Formula & Case & Method & Remark & Height above the adsorbate-free surface's top heavy atom [Å] \\
\hline
OH-terminated m-HfO$_{2}$(-111) (terminal OH: 2.3 nm⁻², bridging OH: 2.3 nm⁻²) & Cl atom (bonded to Si, and to Hf of the surface; Cl-Si 2.14 Å, Cl-surface Hf 2.99 Å) of intact adsorbed Si(nPr)Cl3, surface coverage 0.76 nm⁻² & r2SCAN+rVV10 & at best metastable, as a reacted form is lower & 1.3 \\
2×1-reconstructed Si(100) slab with both atoms of every dimer singly Cl-terminated & Cl atom (bonded to Si of the surface; Cl-surface Si 2.07 Å) of reacted Cl2 (split into 2 × Cl (on Si)), surface coverage 0.85 nm⁻² & r2SCAN+rVV10 & other products may be lower & -0.5 \\
bare Ru(0001) & C atom (bonded to 2 F and C, and to Ru of the surface; C-F 1.35 to 1.36 Å, C-C 1.44 Å, C-surface Ru 2.07 Å) of intact adsorbed hexafluorobutadiene, coverage 0.99 per nm² & r2SCAN+rVV10 & - & 2.2 \\
amorphous Al$_{2}$O$_{3}$ with 7.2 OH groups/nm² & Cl atom (bonded to In; Cl-In 2.45 Å) of intact adsorbed InCl3, surface coverage 0.90 nm⁻² & r2SCAN+rVV10 & one small patch, and a learned potential made the glass; the surface is metastable, as it has a lower form; a bond of the surface opens & -0.1 \\